First-principles data

## YCI, substitutional Lu on the Y site in a sheet, 1 in 8
RPBE results
density of states N(E) averaged over approximately EF ± 0.4 eV: 0.262 states/eV per atom